Calculated properties

| Crystal | Space group | Theory | Volume [Å³ per atom] |
|---|---|---|---|
| Ca2MnN3 | C2/c, monoclinic | DFT (r2SCAN) | 13.4 |